DFT results

La2RhPt7Ge in Amm2; r²SCAN; reflectance at a wavelength of 450 nm: 54 %; reflectance at a wavelength of 550 nm: 59 %; reflectance at a wavelength of 633 nm: 63 %; reflectance at a wavelength of 650 nm: 63 %